Crystal & Case & Functional & Remark & Activation energy from the adsorbed state [eV] & Transition-state energy relative to the separated reactants [eV] & Barrier for the reverse step, starting from the adsorbed products [eV] \\
\hline
Si(111) with one H on each top Si atom & etch step (*Si)SiF3 + HF(g) → *SiH + SiF4(g) (HF breaking the last Si-Si back bond), 1.15 nm² supercell & ωB97M-V//r²SCAN+rVV10 & r2SCAN+rVV10 missed its lab check on barriers & 1.66 & 1.46 & 2.80 \\